Computed values

At the DFT-PBEsol level, ScRuCoIn [F-43m] shows a computed electronic band gap of 0.00 eV.
According to WC, BaSr2Pb3Se4S2 [C2] has a computed electronic band gap of 1.46 eV.